First-principles data

Within DFT (r2SCAN), BiWO2 (bismuth tungsten oxide) (P2/c) (remark: the magnetic order is undecided) is found to have a maximum magnetic moment on an individual atom of 0.61 μ_B, a Js of 0.00 T and an absolute value of the spin polarization at EF of 0.00 %.

Within DFT (r2SCAN), Y5Ga2Sb2 (Cmce) is found to have a compression modulus of 66 GPa.